Calculated properties

Within r2SCAN+rVV10, C9H15N5O3 (P-1) is found to have a N 2p electron count per atom (filled states) of 3.4 and an occupied N 2p band centre relative to the VBM of -5.45 eV.

Ti2Ru3Ga (P-3m1) was studied in DFT-r2SCAN, where its Ti 3d electron count per atom (filled states) equals 2.7, its Ti 3d-band center vs. EF (occupied states) equals -2.25 eV, its Ru 4d electron count per atom (filled states) equals 7.4, its Ru 4d-band center vs. EF (occupied states) equals -2.31 eV, its Ga 4s electron count per atom (filled states) equals 1.1 and its Ga 4s-band center vs. EF (occupied states) equals -7.09 eV.

La3AuZn3 (Imm2) was studied in DFT-r2SCAN, where its Zn 3d electron count per atom (filled states) equals 9.9 and its Zn 3d-band center vs. EF (occupied states) equals -7.30 eV.

FrAgAu2S2 (C2/m) was studied in r2SCAN+rVV10, where its Ag 4d electron count per atom (filled states) equals 9.8, its occupied Ag 4d band centre relative to the VBM equals -3.92 eV, its Au 5d electron count per atom (filled states) equals 9.6, its occupied Au 5d band centre relative to the VBM equals -3.66 eV, its S 3p electron count per atom (filled states) equals 4.8 and its occupied S 3p band centre relative to the VBM equals -3.35 eV.

Within r2SCAN+rVV10, Ba2SiTe2S2 (P21/m) is found to have a Ba 5p electron count per atom (filled states) of 6.0, an occupied Ba 5p band centre relative to the VBM of -12.77 eV, a Si 3p electron count per atom (filled states) of 2.4, a Te 5s electron count per atom (filled states) of 1.8, an occupied Te 5s band centre relative to the VBM of -10.23 eV and a Te 5p electron count per atom (filled states) of 4.9.

Within DFT-r2SCAN, ScNi2In (Pmma) is found to have a Sc 3d electron count per atom (filled states) of 1.9, a Sc 3d-band center vs. EF (occupied states) of -2.16 eV, a Ni 3d electron count per atom (filled states) of 8.9, a Ni 3d-band center vs. EF (occupied states) of -1.94 eV, an In 5s electron count per atom (filled states) of 1.2 and an In 5s-band center vs. EF (occupied states) of -6.23 eV.

Within r2SCAN+U, La2ZnCrO6 (P-1) is found to have a La 5d electron count per atom (filled states) of 1.1, an occupied La 5d band centre relative to the VBM of -3.09 eV, a La 4f electron count per atom (filled states) of 0.2, an occupied La 4f band centre relative to the VBM of -2.17 eV, a Zn 3d electron count per atom (filled states) of 9.9 and an occupied Zn 3d band centre relative to the VBM of -4.73 eV.

Within r2SCAN+U, TbFe3(BO3)4 (R32) is found to have a Tb 5d electron count per atom (filled states) of 1.1, an occupied Tb 5d band centre relative to the VBM of -3.46 eV, a Fe 3d electron count per atom (filled states) of 5.6, an occupied Fe 3d band centre relative to the VBM of -5.84 eV, a B 2p electron count per atom (filled states) of 1.0 and an occupied B 2p band centre relative to the VBM of -4.83 eV.

Ni3Si2 (Fdd2) was studied in DFT-r2SCAN, where its Ni 3d electron count per atom (filled states) equals 8.9, its Ni 3d-band center vs. EF (occupied states) equals -2.83 eV, its Si 3p electron count per atom (filled states) equals 3.0 and its Si 3p-band center vs. EF (occupied states) equals -5.77 eV.

CaLa2Sc2In5 (P4/mbm) was studied in DFT-r2SCAN, where its In 5s electron count per atom (filled states) equals 1.2, its In 5s-band center vs. EF (occupied states) equals -5.49 eV, its In 5p electron count per atom (filled states) equals 2.3 and its In 5p-band center vs. EF (occupied states) equals -2.01 eV.

Tl6TeS2 (P31m) was studied in r2SCAN+rVV10, where its Tl 6s electron count per atom (filled states) equals 1.7, its occupied Tl 6s band centre relative to the VBM equals -4.83 eV, its Tl 6p electron count per atom (filled states) equals 1.2, its Te 5s electron count per atom (filled states) equals 1.7, its occupied Te 5s band centre relative to the VBM equals -10.27 eV and its Te 5p electron count per atom (filled states) equals 4.3.

TlSrLaCl6 (P-31c) was studied in r2SCAN+rVV10, where its Cl 3p electron count per atom (filled states) equals 5.6 and its occupied Cl 3p band centre relative to the VBM equals -1.76 eV.

Within DFT-r2SCAN, YVFe11 (Imm2) is found to have an Y 4d electron count per atom (filled states) of 2.4, an Y 4d-band center vs. EF (occupied states) of -2.33 eV, a V 3d electron count per atom (filled states) of 3.9, a V 3d-band center vs. EF (occupied states) of -2.20 eV, a Fe 3d electron count per atom (filled states) of 6.8 and a Fe 3d-band center vs. EF (occupied states) of -2.49 eV.

Sc2TiSnN (P4/mmm) was studied in DFT-r2SCAN, where its Sn 5p electron count per atom (filled states) equals 3.3, its Sn 5p-band center vs. EF (occupied states) equals -3.07 eV, its N 2p electron count per atom (filled states) equals 4.2 and its N 2p-band center vs. EF (occupied states) equals -4.84 eV.

RbK2TbV2O8 (P-3m1) was studied in DFT-r2SCAN, where its Rb 4p electron count per atom (filled states) equals 6.0, its occupied Rb 4p band centre relative to the VBM equals -8.50 eV, its K 3p electron count per atom (filled states) equals 6.0, its occupied K 3p band centre relative to the VBM equals -11.48 eV, its Tb 5d electron count per atom (filled states) equals 1.2 and its occupied Tb 5d band centre relative to the VBM equals -2.52 eV.

EuIn2As2 (P63/mmc) was studied in r2SCAN+rVV10, where its As 4s electron count per atom (filled states) equals 1.5, its As 4s-band center vs. EF (occupied states) equals -11.78 eV, its As 4p electron count per atom (filled states) equals 3.8 and its As 4p-band center vs. EF (occupied states) equals -3.61 eV.

YPdAuSn (F-43m) was studied in DFT-r2SCAN, where its Sn 5s electron count per atom (filled states) equals 1.4, its Sn 5s-band center vs. EF (occupied states) equals -7.82 eV, its Sn 5p electron count per atom (filled states) equals 3.0 and its Sn 5p-band center vs. EF (occupied states) equals -3.27 eV.

Within DFT-r2SCAN, Pd12In3Al (P4/mmm) is found to have a Pd 4d electron count per atom (filled states) of 9.3, a Pd 4d-band center vs. EF (occupied states) of -2.57 eV, an In 5s electron count per atom (filled states) of 1.1, an In 5s-band center vs. EF (occupied states) of -5.96 eV, an In 5p electron count per atom (filled states) of 1.9 and an In 5p-band center vs. EF (occupied states) of -3.62 eV.

Y3CrB7 (Cmcm) was studied in DFT-r2SCAN, where its Y 4d electron count per atom (filled states) equals 2.0, its Y 4d-band center vs. EF (occupied states) equals -2.97 eV, its Cr 3d electron count per atom (filled states) equals 4.9, its Cr 3d-band center vs. EF (occupied states) equals -2.17 eV, its B 2p electron count per atom (filled states) equals 2.5 and its B 2p-band center vs. EF (occupied states) equals -3.54 eV.

Within DFT-r2SCAN, Co2NiPtAl4 (R-3m) is found to have an Al 3p electron count per atom (filled states) of 2.4 and an Al 3p-band center vs. EF (occupied states) of -4.67 eV.

Within DFT-r2SCAN, Hf3Zr3TiN8 (R-3m) is found to have a Hf 5d electron count per atom (filled states) of 2.2, a Hf 5d-band center vs. EF (occupied states) of -4.70 eV, a Zr 4d electron count per atom (filled states) of 2.3, a Zr 4d-band center vs. EF (occupied states) of -4.30 eV, a Ti 3d electron count per atom (filled states) of 2.2 and a Ti 3d-band center vs. EF (occupied states) of -4.56 eV.

Within DFT-r2SCAN, La3YO6 (Ia-3) is found to have a La 5d electron count per atom (filled states) of 1.2, an occupied La 5d band centre relative to the VBM of -1.80 eV, a La 4f electron count per atom (filled states) of 0.2, an occupied La 4f band centre relative to the VBM of -0.96 eV, an Y 4d electron count per atom (filled states) of 1.1 and an occupied Y 4d band centre relative to the VBM of -1.78 eV.

Ba2YAg5Se6 (C2/m) was studied in r2SCAN+rVV10, where its Ag 4d electron count per atom (filled states) equals 9.8, its occupied Ag 4d band centre relative to the VBM equals -3.84 eV, its Ba 5p electron count per atom (filled states) equals 6.0, its occupied Ba 5p band centre relative to the VBM equals -13.03 eV, its Y 4d electron count per atom (filled states) equals 1.8 and its Se 4p electron count per atom (filled states) equals 5.0.

Within r2SCAN+U, NaPb2PuCl8 (P2/m) is found to have a Cl 3p electron count per atom (filled states) of 5.5 and an occupied Cl 3p band centre relative to the VBM of -2.51 eV.

KTl2NpCl8 (P2/m) was studied in r2SCAN+rVV10, where its K 3p electron count per atom (filled states) equals 6.0, its K 3p-band center vs. EF (occupied states) equals -12.20 eV, its Tl 6s electron count per atom (filled states) equals 1.8, its Tl 6s-band center vs. EF (occupied states) equals -3.49 eV, its Tl 6p electron count per atom (filled states) equals 0.9 and its Np 6d electron count per atom (filled states) equals 2.1.

Within DFT-r2SCAN, Y2Pd2Ag (P4/mbm) is found to have an Y 4d electron count per atom (filled states) of 1.9, an Y 4d-band center vs. EF (occupied states) of -2.52 eV, a Pd 4d electron count per atom (filled states) of 9.3, a Pd 4d-band center vs. EF (occupied states) of -3.46 eV, an Ag 4d electron count per atom (filled states) of 9.8 and an Ag 4d-band center vs. EF (occupied states) of -4.84 eV.

Within DFT-r2SCAN, YRh2P (Cmcm) is found to have an Y 4d electron count per atom (filled states) of 2.0, an Y 4d-band center vs. EF (occupied states) of -2.99 eV, a Rh 4d electron count per atom (filled states) of 8.2, a Rh 4d-band center vs. EF (occupied states) of -3.22 eV, a P 3p electron count per atom (filled states) of 3.5 and a P 3p-band center vs. EF (occupied states) of -5.41 eV.

K2Ce(NO3)6 (P21/c) was studied in DFT-r2SCAN, where its N 2p electron count per atom (filled states) equals 1.8, its occupied N 2p band centre relative to the VBM equals -7.32 eV, its O 2p electron count per atom (filled states) equals 4.4 and its occupied O 2p band centre relative to the VBM equals -2.75 eV.

Within r2SCAN+rVV10, KLi2CuI4 (I-42m) is found to have a K 3p electron count per atom (filled states) of 6.0, an occupied K 3p band centre relative to the VBM of -13.80 eV, a Cu 3d electron count per atom (filled states) of 9.9, an occupied Cu 3d band centre relative to the VBM of -0.67 eV, an I 5p electron count per atom (filled states) of 5.6 and an occupied I 5p band centre relative to the VBM of -2.56 eV.

K2CrH2F8 (P21/c) was studied in r2SCAN+U, where its F 2p electron count per atom (filled states) equals 5.6 and its occupied F 2p band centre relative to the VBM equals -2.90 eV.

SrTeO4 (P2/c) was studied in DFT-r2SCAN, where its Te 5s electron count per atom (filled states) equals 0.7, its occupied Te 5s band centre relative to the VBM equals -9.43 eV, its Te 5p electron count per atom (filled states) equals 1.3, its occupied Te 5p band centre relative to the VBM equals -5.18 eV, its O 2p electron count per atom (filled states) equals 5.1 and its occupied O 2p band centre relative to the VBM equals -2.19 eV.

Within DFT-r2SCAN, Nb2Ru3Sn (Cmmm) is found to have a Nb 4d electron count per atom (filled states) of 4.0, a Nb 4d-band center vs. EF (occupied states) of -3.45 eV, a Ru 4d electron count per atom (filled states) of 7.4, a Ru 4d-band center vs. EF (occupied states) of -3.18 eV, a Sn 5s electron count per atom (filled states) of 1.2 and a Sn 5s-band center vs. EF (occupied states) of -9.11 eV.